Compound	Space group	System	Functional	MLIP adsorption energy of F (MLIP-relaxed structure, no DFT relaxation) [eV]
BaSrZr2O6	Imm2, No. 44	(100) facet	learned potential, on a structure that it relaxed and DFT didn't	0.129